DFT results

ZrHf₄N₄ (001) surface in I4/m by DFT-r2SCAN → E_vac − E_F 2.6 eV
Sc₂MnLi₂O₅ in C2/m by r²SCAN+U → maximum magnetic moment on an individual atom 4.16 μB, μ_0M_s 0.00 T, energy change from FM to the most stable non-FM ordering -26 meV per magnetic atom
Zn2Sn3Sb2O13 in P-1, (103) surface by DFT-r2SCAN → specific surface energy 1.4 J/m²
Hg₂GeTe₂Se₂ in C2 by r²SCAN+rVV10 (remark: with spin-orbit coupling) → energy above the convex hull of competing phases 31 meV atom⁻¹
AgHg2BS4 in I-42m, (001) surface by DFT-r2SCAN → specific surface energy 0.2 J/m²
Y₂Lu₂C₃ in C2 by r²SCAN+rVV10 → atomic volume 16 Å^3/atom
2H-NbS₂, nonmagnetic calculation by r²SCAN+rVV10 → atomic volume 19 Å^3/atom
MoLuN₃ in C2/c by DFT-HSE06 → computed smallest direct gap 2.90 eV, computed band gap with SOC 2.71 eV